Calculated properties

| Formula | Space group | Functional | Remark | Excess enthalpy over a mechanical mixture of Ibam SiS<sub>2</sub> and Ibam SiTe<sub>2</sub> [meV/atom] |
|---|---|---|---|---|
| SiTeS | Ima2 | DFT-LDA | doubtful: the cell and its end members may not have kept one structure | 33.27 |
| Si2Te3S | Cm | DFT-LDA | doubtful: the cell and its end members may not have kept one structure | 25.16 |